Computed values

We ran HSEsol on LiSrGeSe₃ (P-31m) and found that its calculated band gap is 2.44 eV. When intermetallic CsSn (P4₂/nmc) is calculated with HSE06, the calculated band gap is 1.09 eV. We ran r2SCAN+rVV10 on Na2BaCdP2 (Pmc21) and found that its calculated band gap is 0.53 eV. We ran r²SCAN on Cu2ZnSnSe2S2 (Fmm2) and found that its calculated band gap is 0.14 eV. When Rb₂TiN₂ (rubidium titanium nitride) (Ibam) is calculated with r2SCAN+rVV10, the calculated band gap is 1.81 eV. We ran HSE06 on BOF (Pca21) and found that its calculated band gap is 11.32 eV. We ran HSE06 on RhGe₃AsP₂ (Cm) and found that its calculated band gap is 1.08 eV. When Na₃AlAs₂ (sodium aluminum arsenide) (Ibam) is calculated with DD-RSH-CAM with spin-orbit coupling, the calculated band gap is 2.07 eV. Experiment gives Ga2O3 (C2/m) a band gap of 4.9 eV (bulk). We ran HSE06 on Rh2O3(II)-type gallium(III) oxide and found that its calculated band gap is 4.30 eV. We ran HSE06 on Cs2KAsF6 (Fm-3m) and found that its calculated band gap is 5.97 eV. When Li2B2O3F2 (P321) is calculated with rev-vdW-DF2, the calculated band gap is 4.62 eV. When intermetallic Cs₃SrCa₂Bi₃ (Pmmn) is calculated with r2SCAN+rVV10, the calculated band gap is 1.47 eV. We ran r²SCAN on Fe7NiN2 (P4mm) and found that its calculated band gap is 0.00 eV. We ran r2SCAN+rVV10 on BaMoO₃Br₂ (Cm) and found that its calculated band gap is 1.73 eV. When intermetallic LuPdAl (P-62m) is calculated with GGA-PBEsol, the calculated band gap is 0.00 eV. In experiments on VO2 (phase not stated), the band gap is 0.6 eV (insulating phase). We ran GGA-PBEsol on VO2 (Pbcn) and found that its calculated band gap is 0.00 eV.